First-principles data

crystal, system, functional, remark, result
O vacancy near the amorphous HfO2/amorphous InGaZn4O7 interface, "6.7 Å into the amorphous InGaZn4O7 from interface 1, at a site bonded to 2 Ga + 1 Zn", r2SCAN meta-GGA, one site in one model; a metastable level in HSE06; the glass itself may hold the carrier; the same calculation in HSE06 missed its lab check, thermodynamic transition level ε(+1/0) relative to the valence band maximum of amorphous InGaZn4O7 0.81 eV
O vacancy with added N near the amorphous Al2O3/amorphous InGaZn4O7 interface, 2.2 Å into the amorphous InGaZn4O7 from interface 1, HSE06 hybrid DFT, one site in one model; includes a wider rearrangement of the stack; this method missed its lab check, thermodynamic transition level ε(+3/+2) relative to the valence band maximum of amorphous InGaZn4O7 1.22 eV; thermodynamic transition level ε(+3/0) relative to the valence band maximum of amorphous InGaZn4O7 1.32 eV; thermodynamic transition level ε(+2/0) relative to the valence band maximum of amorphous InGaZn4O7 1.37 eV